Simulation summary

1. 2H-SiC (P63mc), +3% biaxial strain in the (0001) plane: DFT (LDA) computed E_g 2.2 eV [experiment: unstrained SiC (2H, P63mc): band gap 3.3 eV (298 K, indirect, approximate)]
2. stannite-type GaZn2CuS4, +2% uniaxial strain along [001], other dimensions held: HSE06+D3(BJ) computed E_g 2.6 eV
3. SnAl2MgO6 (R32): DFT (LDA) computed E_g 1.7 eV
4. Co4MoTi (F-43m), +1.5% uniaxial strain along [111]: optB88-vdW computed E_g 0.0 eV
5. Sn2HfSr3O9 (P4/mmm): LAK computed E_g 3.1 eV
6. CdPbCs2Cl6 (P4/mmm), +1% biaxial strain in the (001) plane, other dimensions held: HSE06@PBE computed E_g 2.0 eV
7. FeNi (P-6m2), +3% shear strain between [1-100] and [0001]: optB88-vdW computed E_g 0.0 eV
8. BiAuNAs (R3m), at 3 GPa: DFT-r2SCAN computed E_g 0.0 eV
9. CuGaAsCl (Cc), -1.5% uniaxial strain along [010]: DFT-PBEsol computed E_g 0.3 eV
10. Ta2O5 (Pmm2): LAK computed E_g 2.7 eV [experiment: Ta2O5 (phase not stated): band gap 4.2 eV (300 K)]
11. Ca3PCl3 (Pm-3m), +1.2% shear strain between [110] and [001]: HSE06@PBE computed E_g 2.8 eV
12. Si7C4Ge3 (Cm), -1.5% uniaxial strain along [001]: PBE+D3 computed E_g 0.0 eV
13. Ti2SrPbO6 (P4/mmm): DFT-PBE computed E_g 1.9 eV [experiment: Pb0.5Sr0.5TiO3 (alloy): optical gap 3.55 eV (film)]
14. TiHfO4 (R-3m): WC computed E_g 1.5 eV [experiment: TiHfO4 (orthorhombic, Pbcn): optical gap 3.42 eV (film, annealed, indirect allowed transition, XPS Hf:Ti 0.38:0.62, optical absorption)]
15. RuSnAs2 (R3m): TPSS computed E_g 0.0 eV
16. zinc-blende AlP (F-43m): HSE06@PBE computed E_g 2.3 eV [experiment: band gap 2.45 eV (zincblende, 298 K, indirect)]